First-principles data

- the reaction CH3CH2OH* → CH3CH2O* + H* on Ir(111) precovered with 1.9 hfac per nm², 1.61 nm² cell, hfac: hexafluoroacetylacetonate: RPBE//rev-vdW-DF2 (remark: not checked against measurements) energy of reaction with all species adsorbed separately 0.33 eV